Calculated properties

## (0001) face of β-Si3N4 bearing 6.0 NH2 and 6.0 NH per 100 Å², reaction N-Zr(C5H5)(NMe2)2* + NH3 + NH3 → N-Zr(C5H5)(NH2)(NMe2)* + HNMe2 + NH3 (co-reactant's ligand exchange; following N-H* + ZrCp(NMe2)3 → N-Zr(C5H5)(NMe2)2* + HNMe2; the grafted Zr is bonded to one NH of the surface), 1.50 nm² surface cell
r2SCAN+rVV10 results
TS imaginary frequency (lower bound): 550 cm^-1